Computed values

With PBE, we obtain for RuPtNi2Si4 (space group Pm) (1 + 1 superlattice) a mean bond length at the Pt site for 10-fold coordination of 2.626 Å and a mean bond length at the Ru site for 10-fold coordination of 2.589 Å. With PBE, we obtain for PdPtGeSi (space group Pm, no. 6) ((2,2) superlattice) a mean bond length at the Pt site for 10-fold coordination of 2.732 Å and a mean bond length at the Pd site for 10-fold coordination of 2.723 Å.